Simulation summary

Task: estimate the SevenNet-0 (machine-learned potential) result for AuIn3 (P42/mnm, tetragonal).
Answer: second-order elastic constant C44 2.83 GPa, Hill-averaged Poisson ratio 0.450, polycrystalline P-wave velocity 2.283 km/s, isotropic aggregate VS 0.689 km/s and elastic-constant Debye temperature TD 77.88 K

Q: What does PET-OMat-S+D3(BJ) (machine-learned potential) give for Ga4TeSeS2 (P3m1)?
A: The second-order elastic constant C44 is 10.85 GPa and the Hill-averaged Poisson ratio is 0.240.

Q: What does MACE-MPA-0 (machine-learned potential) give for NiPd (P4/mmm) (P4/mmm order with 22% unlike pairs)?
A: The second-order elastic constant C44 is 103.3 GPa, the Hill-averaged Poisson ratio is 0.341, the polycrystalline P-wave velocity is 5.015 km/s, the isotropic aggregate VS is 2.465 km/s and the elastic-constant Debye temperature TD is 348.3 K.

Task: estimate the rigid-ion Morse (force field) result for magnesium metagermanate (MgGeO3) (R32, rhombohedral).
Answer: second-order elastic constant C44 87.76 GPa, Hill-averaged Poisson ratio 0.289, polycrystalline P-wave velocity 8.141 km/s, isotropic aggregate VS 4.432 km/s and elastic-constant Debye temperature TD 688.0 K
Experiment gives MgGeO3 (ilmenite structure, R-3) a longitudinal speed of sound of 7.97 km/s (polycrystal) and a transverse speed of sound of 4.21 km/s (polycrystal).

Task: estimate the EAM (force field) result for CoNi2Cu2 (R3m, rhombohedral).
Answer: second-order elastic constant C44 61.96 GPa, Hill-averaged Poisson ratio 0.292, polycrystalline P-wave velocity 5.244 km/s, isotropic aggregate VS 2.842 km/s and elastic-constant Debye temperature TD 420.9 K

Q: What does PBE give for rock-salt scandium bismuthide (Fm-3m, cubic)?
A: The second-order elastic constant C44 is 20.70 GPa, the Hill-averaged Poisson ratio is 0.276, the polycrystalline P-wave velocity is 3.613 km/s, the isotropic aggregate VS is 2.011 km/s and the elastic-constant Debye temperature TD is 221.1 K.

Task: estimate the PET-MAD-S 1.6 (machine-learned potential) result for ordered Cd0.8Hg0.2Te (R3m, rhombohedral).
Answer: second-order elastic constant C44 7.06 GPa, Hill-averaged Poisson ratio 0.391, polycrystalline P-wave velocity 2.843 km/s, isotropic aggregate VS 1.204 km/s and elastic-constant Debye temperature TD 123.6 K

Q: What does SevenNet-l3i5 (machine-learned potential) give for ZrCoP (P-62m, hexagonal)?
A: The second-order elastic constant C44 is 54.91 GPa, the Hill-averaged Poisson ratio is 0.395, the polycrystalline P-wave velocity is 5.725 km/s, the isotropic aggregate VS is 2.389 km/s and the elastic-constant Debye temperature TD is 331.6 K.